Simulation summary

Within r2SCAN, $\mathrm{Mg_{C}}$ in β-carborundum (+1 charge state, spin 1/2, Mg relaxed to an interstitial-like position next to its vacated site) (remark: rough, as its electronic state depends on the k-points) is found to have a Mg–C distance for the 2 nearest C atoms among the neighbors of Mg and of its initial site of 2.13 Å, a longitudinal force constant between Mg and each of the 2 nearest C atoms neighboring it or its starting site of 5.1 eV/Å², a distance r(Mg–C) to the 3rd nearest of the C atoms adjacent to Mg or to its site before relaxation of 2.15 Å, a Mg–C stretching force constant for the 3rd nearest C among the neighbors of Mg and of its initial site of 4.3 eV/Å², a Mg–Si distance for the 2 nearest Si atoms among the neighbors of Mg and of its initial site of 2.28 Å and a longitudinal force constant between Mg and each of the 2 nearest Si atoms neighboring it or its starting site of 11.3 eV/Å².